With vdW-DF-cx, we obtain for Y2Pd5Si2 in P4/mmm a density of electronic states g(E) within roughly 0.2 eV on either side of the Fermi level of 0.322 states/eV per atom.

Calculations on SrBa2YTe4 in P2/m (on the lattice of SrCa2YTe4) with AM05 yield a density of electronic states g(E) within roughly 0.2 eV on either side of the Fermi level of 0.266 states/eV per atom.

Calculations on GaHgTe2 in I4/mcm with MS-PBEl yield a density of electronic states g(E) within roughly 0.2 eV on either side of the Fermi level of 0.488 states/eV per atom.

With PBEsol, we obtain for BaC5LaTi2 in P4/mmm a density of electronic states g(E) within roughly 0.2 eV on either side of the Fermi level of 0.448 states/eV per atom, a GH of 54.96 GPa, a Young's modulus E in the Hill approximation of 143.7 GPa, an elastic modulus C11 of 270.9 GPa, an elastic modulus C12 of 52.29 GPa and an elastic modulus C13 of 88.68 GPa.

Calculations on GaGe3Mn4 in R3 with OFR2 yield a density of electronic states g(E) within roughly 0.2 eV on either side of the Fermi level of 0.475 states/eV per atom, an electron spin polarization in an energy window around EF of -51.45 % and a largest single-site spin moment (m_max) of 2.544 μ_B.

With rev-vdW-DF2, we obtain for PtSe3TaTe in Cm (+1% biaxial strain in the (100) plane) a density of electronic states g(E) within roughly 0.2 eV on either side of the Fermi level of 0.571 states/eV per atom, an elastic strain energy of 1.724 meV/atom and an average in-plane stress (tensile positive) of 1.159 GPa.

With LDA, we obtain for Hf3PdPtZr3 in R3 a density of electronic states g(E) within roughly 0.2 eV on either side of the Fermi level of 1.179 states/eV per atom.

With rMS-RPBEl, we obtain for C5Ta2TiW2 in R3m (on the lattice of Cr2TiTa2C5) (remark: doubtful) a density of electronic states g(E) within roughly 0.2 eV on either side of the Fermi level of 0.355 states/eV per atom.

Calculations on Ir6TiV in P-6m2 with OFR2 yield a density of electronic states g(E) within roughly 0.2 eV on either side of the Fermi level of 0.589 states/eV per atom.

With PBEsol, we obtain for C3Ge2Sn3 in Pm (-0.75% uniaxial strain along [100]) a density of electronic states g(E) within roughly 0.2 eV on either side of the Fermi level of 0.071 states/eV per atom, an elastic strain energy of 0.380 meV/atom and a uniaxial normal stress (compression negative) of -0.865 GPa.

Calculations on MgCeNi2P2 in P-3m1 with HSE12s yield a density of electronic states g(E) within roughly 0.2 eV on either side of the Fermi level of 0.120 states/eV per atom.

Calculations on C3Ta2Zr in I4/mmm (+2.4% uniaxial strain along [100], other dimensions held) with PBEsol yield a density of electronic states g(E) within roughly 0.2 eV on either side of the Fermi level of 0.305 states/eV per atom, an elastic strain energy of 10.84 meV/atom and a uniaxial normal stress (compression negative) of 12.33 GPa.

With PBEsol, we obtain for a sheet of S2Ta (+2.4% uniaxial strain in its plane, at right angles to a shortest lattice vector, other dimensions held) a density of electronic states g(E) within roughly 0.2 eV on either side of the Fermi level of 0.777 states/eV per atom, an elastic strain energy of 6.553 meV/atom and a σ2D (uniaxial, tensile positive) of 2.830 N/m.

With HISS, we obtain for FePd3Ag in Cmcm a density of electronic states g(E) within roughly 0.2 eV on either side of the Fermi level of 0.235 states/eV per atom, an electron spin polarization in an energy window around EF of -24.98 % and a largest single-site spin moment (m_max) of 3.674 μ_B.

With optPBE-vdW, we obtain for 3R-NbS2 a density of electronic states g(E) within roughly 0.2 eV on either side of the Fermi level of 0.970 states/eV per atom, an average band velocity magnitude at EF of 2.058 10⁵ m/s, a GH of 22.56 GPa, a Young's modulus E in the Hill approximation of 57.91 GPa, an elastic modulus C11 of 164.9 GPa and an elastic modulus C12 of 62.61 GPa.

With LAK, we obtain for F2MoOTl in P4/mmm a density of electronic states g(E) within roughly 0.2 eV on either side of the Fermi level of 0.398 states/eV per atom and an electron spin polarization in an energy window around EF of -21.30 %.